Within DFT (r2SCAN), the a-SiO<sub>2</sub>/CdTi interface (remark: a learned potential made the glass) is found to have an effective work function of 3.83 eV, a work function of the parted electrode of 3.86 eV and a unrelaxed work of separation of 0.346 J/m².